First-principles data

We ran r2SCAN meta-GGA on hexagonal Pd2Ge and found that its average DOS within approximately ±0.4 eV of the Fermi level is 0.218 states/eV per atom.
When the (010) surface of ZrTiN [Cmmm, No. 65] (15.4 Å thick film) is calculated with DFT-LDA, the electron work function is 3.58 eV.